First-principles data

[r2SCAN+U] Mg2MnVO4 (I-4m2): atomic volume = 10 Å3/atom
[r2SCAN] NbCo7P24 (R-3): atomic volume = 15 Å3/atom